First-principles data

## In₂AgAsS₂ (space group I4̄m2, No. 119)
r2SCAN meta-GGA results
directionally averaged lattice thermal conductivity κL at 300 K: 1.936 W/(m·K)
phonon thermal conductivity perpendicular to the c-axis at 300 K: 2.472 W/(m·K)
average lattice thermal conductivity of the isotopically pure crystal at 300 K: 1.940 W/(m·K)